compound, symmetry, functional, remark, E_form [eV atom⁻¹]
LuCuSi, P63/mmc, hybrid DFT (HSE06), doubtful: it includes the strain energy of another functional's geometry, -0.68
intermetallic MgGa2Al2, I4/mmm, r2SCAN+SOC, -, -0.04
intermetallic Ti6CrMnIr4, Amm2, hybrid DFT (HSE06), -, -0.72
Cs4BeP2, R-3m, vdW-DF3-opt1, -, -0.46